DFT results

r2SCAN+rVV10 gives GaBiSe [No. 11] (with the lattice vectors of AlBiSe) a calculated band-gap energy of 0.60 eV.